Computed values

HSE06, with a core hole gives Sn3W2O9 in P63/m (element: O) a largest O 1s core-level shift between sites in HSE06 of 0.88 eV.
HSE06, with a core hole gives InTaO3 in R-3 (element: O) a largest O 1s core-level shift between sites in HSE06 of 0.00 eV.
HSE06, with a core hole gives Fe2O(CO2)F4 in P21/c (element: O) a largest O 1s core-level shift between sites in HSE06 of 4.40 eV.
HSE06, with a core hole gives Ba8Al16O31 in P1 (element: O) a largest O 1s core-level shift between sites in HSE06 of 0.57 eV.
HSE06, with a core hole gives InWO4 in P-3m1 (element: O) a largest O 1s core-level shift between sites in HSE06 of 0.43 eV.
HSE06, with a core hole gives BiCu2O2(PO4) in Pnma (element: O) a largest O 1s core-level shift between sites in HSE06 of 1.41 eV.
HSE06, with a core hole gives Ca6La6ScGa6Al6Hf6SbO48 in P1 a largest O 1s core-level shift between sites in HSE06 of 0.99 eV.